Simulation summary

Formula	Space group	Functional	min. optical phonon freq. at Γ (imag. as negative) [cm⁻¹]
ordered TiSSe0.5Te0.5	P3m1	rev-vdW-DF2	33.19
cobalt monosilicide (CoSi)	Immm	r²SCAN	184.9